Computed values

compound & system & functional & remark & result \\
\hline
F_O in amorphous In-Ga-Zn-O (In:Ga:Zn = 5:1:3) & original O-site coordination: 1 Ga + 3 In at 1.88, 2.16, 2.18 and 2.23 Å, respectively & HISS & a learned potential made the glass; not checked against measurements; one site in one model & reaction energy of filling the O vacancy (negative if favourable) (from ½F2, charge 0 when empty and +1 when filled, Fermi level at the conduction band minimum) -4.78 eV; reaction energy of filling the O vacancy (negative if favourable) (from ½F2, charge +2 when empty and +1 when filled, Fermi level at the conduction band minimum) -4.53 eV \\
substitutional F at the O site in low-density amorphous InGaZnO4 (ρ = 5.53 g/cm³) & O site, d(O–In) = 2.13, 2.16, 2.22, 2.34 Å in the pristine structure & HSE06 hybrid DFT & a learned potential made the glass; not checked against measurements; one site in one model & reaction energy of filling the O vacancy (negative if favourable) (from ½F2, charge 0 when empty and +1 when filled, Fermi level at the conduction band minimum) -4.03 eV; reaction energy of filling the O vacancy (negative if favourable) (from ½F2, charge +2 when empty and +1 when filled, Fermi level at the conduction band minimum) -5.28 eV \\
N_O in amorphous In-Zn oxide (In:Zn = 2:1) & O site originally coordinated by two Zn at 1.96 and 2.04 Å and two In at 2.13 and 2.20 Å & HSE06 (relaxed in HSE06) & a learned potential made the glass; not checked against measurements, and a related check on crystals missed; one site in one model & reaction energy of filling the O vacancy (negative if favourable) (from ½N2, charge 0 when empty and -1 when filled, Fermi level at the conduction band minimum) 0.92 eV \\
N_O in amorphous In-Ga-Zn-O (In:Ga:Zn = 2:1:3) & O site originally coordinated by two Zn at 1.98 and 2.08 Å and two In at 2.17 and 2.22 Å & DD-PBE0 & a learned potential made the glass; not checked against measurements, and a related check on crystals missed; one site in one model & reaction energy of filling the O vacancy (negative if favourable) (from ½N2, charge 0 when empty and -1 when filled, Fermi level at the conduction band minimum) -0.06 eV; reaction energy of filling the O vacancy (negative if favourable) (from ½N2, charge +2 when empty and -1 when filled, Fermi level at the conduction band minimum) -0.42 eV \\
N_O in amorphous In-Ga oxide (In:Ga = 1:5) & at the oxygen site bound to gallium at 1.85 and 1.86 Å and to indium at 2.18 Å before defect formation & HSE06 (relaxed in HSE06) & a learned potential made the glass; not checked against measurements, and a related check on crystals missed; one site in one model & reaction energy of filling the O vacancy (negative if favourable) (from ½N2, charge 0 when empty and -1 when filled, Fermi level at the conduction band minimum) 0.22 eV; reaction energy of filling the O vacancy (negative if favourable) (from ½N2, charge +2 when empty and -1 when filled, Fermi level at the conduction band minimum) -1.61 eV \\
F_O in amorphous In-Ga-Zn-O (In:Ga:Zn = 2:1:1) & local environment of the original O: Ga–O 1.86 and 1.88 Å, Zn–O 2.10 Å, In–O 2.14 Å & HISS & a learned potential made the glass; not checked against measurements; one site in one model & reaction energy of filling the O vacancy (negative if favourable) (from ½F2, charge 0 when empty and +1 when filled, Fermi level at the conduction band minimum) -4.19 eV; reaction energy of filling the O vacancy (negative if favourable) (from ½F2, charge +2 when empty and +1 when filled, Fermi level at the conduction band minimum) -5.13 eV \\
F_O in amorphous In-Ga oxide (In:Ga = 2:1) & O site originally coordinated by Ga (1.90 Å) and two In (2.03 and 2.18 Å) & HSE06 hybrid DFT & a learned potential made the glass; not checked against measurements; one site in one model & reaction energy of filling the O vacancy (negative if favourable) (from ½F2, charge 0 when empty and +1 when filled, Fermi level at the conduction band minimum) -4.52 eV; reaction energy of filling the O vacancy (negative if favourable) (from ½F2, charge +2 when empty and +1 when filled, Fermi level at the conduction band minimum) -4.14 eV \\
one F atom replacing one O atom in a-In2O3 & O site, d(O–In) = 2.05, 2.11, 2.20, 2.23 Å in the pristine structure & HSE06 hybrid DFT & a learned potential made the glass; not checked against measurements; one site in one model & reaction energy of filling the O vacancy (negative if favourable) (from ½F2, charge 0 when empty and +1 when filled, Fermi level at the conduction band minimum) -4.79 eV; reaction energy of filling the O vacancy (negative if favourable) (from ½F2, charge +2 when empty and +1 when filled, Fermi level at the conduction band minimum) -4.53 eV \\